amorphous phase of InGaZnO4 (3 K/ps quench), Ga atom (bonded to 4 O; 2.49 Å from the defect) at interstitial H (charge -1; as a hydroxyl; nearest metals Ga at 2.5 Å, Zn at 2.5 Å, In at 2.6 Å, In at 2.6 Å and Zn at 3.3 Å) by HSE06 on r2SCAN geometries (remark: such values missed their lab check; a learned potential made the glass; it may ionize in a larger cell; metals trap two of the electrons, and in HSE06 such forms are almost never as stable as charge +1) → ⁷¹Ga quadrupolar coupling constant C_Q -7.2 MHz